Calculated properties

## C1 In2 N7 Sc4 Y2 (No. 121), middle pair
DFT-HSE06 results
remark: doubtful
computed largest Eg near the Fermi energy: 1.077 eV
net spin magnetisation per cell: 0.250 μ_B
maximum local spin moment: 0.062 μ_B

## As3 In6 P2 Sb1 (No. 8)
GFN1-xTB (tight binding) results
volume per atom: 28.4 Å³ per atom

## Si2 Ti1 Zr1, (100) thin film, thickness: approx. 7 Å, indexing: ordered cell, substitution: Ta for outermost Ti
DFT-PBEsol results
average distance from each atom to its closest neighbor: 2.497 Å
vertical distance between the top and bottom atoms: 5.803 Å
separation between a replacement atom and the closest atom in the rest of the thin film: 2.483 Å

## CdMnBr4, sheet
DFT-PBE results
ionization energy: 5.91 eV

## O6 Sn1 Ti1 Zn2 (No. 146)
rigid-ion Morse (force field) results
ΔH_mix relative to ZnTiO3 (R3c) and ZnSnO3 (R3c): 0.620 meV per atom

## (10-10)-oriented Cd1 Mg1 Te3 Zn1 surface (No. 186), 11.6-Å-thick slab
DFT-PBE results
electron affinity χ: 3.68 eV

## (11-20)-oriented C2 Si3 Sn1 surface (No. 156), 3.5-Å-thick slab
rev-vdW-DF2 results
remark: doubtful: it includes the strain energy of another functional's geometry
γ_surf: 0.74 J m-2

## (110)-oriented Br1 Cs3 I2 surface (No. 123), 9.4-Å-thick slab
HSE06@PBE results
ionization energy: 5.69 eV

## (11-20)-oriented C3 Ga3 Sc1 surface (No. 187), 8.6-Å-thick slab
r²SCAN+D3(BJ) results
ionization energy: 4.01 eV

## (11-20)-oriented Ge4 Si1 Sn1 surface (No. 156), H-terminated 4.1 Å slab
PET-OMat-S+D3(BJ) (machine-learned potential) results
surface formation energy with respect to the bulk and H2 molecules: 0.335 J m-2

## Se1 Te2 Zn3 (No. 119)
HSE06@PBE results
computed largest Eg near the Fermi energy: 1.981 eV
computed highest occupied to lowest unoccupied eigenvalue gap: 1.981 eV

## lead iodide (PbI2) (No. 136), (001) surface plane, 9.5-Å-thick slab
DFT-PBEsol results
ionization energy: 6.02 eV